Calculations on tetragonal PbSn2Te4Zn (space group No. 99) with r2SCAN meta-GGA yield a density of electronic states g(E) within roughly 0.2 eV on either side of the Fermi level of 0.136 states/eV per atom.